Compound, Space group, System, Functional, min. optical phonon freq. at Γ (imag. as negative) [cm⁻¹]
wurtzite gallium arsenide, -, +1.2% biaxial strain parallel to (0001), Tersoff (force field), 98.80
LiZrS2, R3m, -, PET-OMat-S (machine-learned potential), 170.0
trigonal TaBSi2, P3m1, -, DFT-r2SCAN, 232.8
hexagonal Zn2SSe, P6_3mc, +1% biaxial strain parallel to (0001), Stillinger-Weber (force field), 60.72
monoclinic NbTaK2O6, Pm, -2.25% biaxial strain parallel to (001), DFT-PBEsol, 73.95
δ-tungsten mononitride, -, "ε_[1-100] = -0.5%, uniaxial", PET-OMat-S (machine-learned potential), 326.0
trigonal Mg2CdAs2, P-3m1, -, MACE-MPA-0+D3(BJ) (machine-learned potential), 58.50
orthorhombic HfF2I2, Cmmm, -, PBE+D3(BJ), 37.63